First-principles data

[optB88-vdW] TiMn2Ga5 in I4/mmm: density of states N(E) averaged over approximately E_F ± 0.2 eV = 0.387 states/eV per atom, spin polarization P close to the Fermi level = -6.75 %, maximum local spin moment = 2.638 Bohr magnetons
[DFT-LDA] TaSi5CGe5 in P3m1: density of states N(E) averaged over approximately E_F ± 0.4 eV = 0.392 states/eV per atom